{"compound": "Ti5Co4Cu", "space_group": "#123", "system": "(110) surface plane, 8.3 Å film", "method": "LDA", "calculated bandgap [eV]": 0.00}
{"compound": "Hf2Zr3Sb3", "space_group": "P63/mcm", "system": "neutral Zr-on-Hf antisite, 32-atom cell", "method": "PBEsol", "density of states within about 0.4 eV of the Fermi energy [states/eV per atom]": 0.849}
{"compound": "Ca3NiIn3Ge2", "space_group": "#189", "system": "(10-10) surface plane, 6.3 Å film", "method": "HSE06", "calculated bandgap [eV]": 0.00}
{"compound": "In6AlP5Sb2", "space_group": "#1", "system": "P_i^×, 28-atom cell, from the pure elements", "method": "r2SCAN+D3(BJ)", "remark": "doubtful", "energy of formation [eV]": 2.25}
{"compound": "TaPt2S3Se3", "space_group": "#156", "system": "V_Pt^× (site 2 of 2), 36-atom cell", "method": "r2SCAN", "density of states within about 0.4 eV of the Fermi energy [states/eV per atom]": 0.270}
{"compound": "CoPdNi4B2", "space_group": "#6", "method": "r2SCAN", "volume [Å3/atom]": 9.8}
{"compound": "AgNCO", "space_group": "#11", "system": "free-standing 2D crystal, 3 layers", "method": "r2SCAN+D3(BJ)", "cleavage energy Ecl [J m⁻²]": 0.71}
{"compound": "2H-barium nickelate", "space_group": "#194", "method": "GW (G0W0 from r2SCAN)", "calculated largest spacing between adjacent energy levels near the Fermi level [eV]": 2.959, "calculated energy gap between occupied and unoccupied states [eV]": 2.959}
{"compound": "TiRuCoAl", "space_group": "F-43m", "system": "(110) surface, 10.4 Å film", "method": "r2SCAN", "workfunction [eV]": 4.49}
{"compound": "Au3Ag", "space_group": "#65", "system": "Cu_Ag, 1 in 8", "method": "PBEsol", "density of states within about 0.4 eV of the Fermi energy [states/eV per atom]": 0.273}
{"compound": "NaTlO2", "space_group": "I41/amd", "system": "(101) surface, 4.3 Å film", "method": "OFR2", "calculated direct band gap [eV]": 1.788}
{"compound": "SrRu2IrGa4", "space_group": "#166", "system": "V_Sr^×, 32-atom cell", "method": "r2SCAN", "density of states within about 0.4 eV of the Fermi energy [states/eV per atom]": 0.524}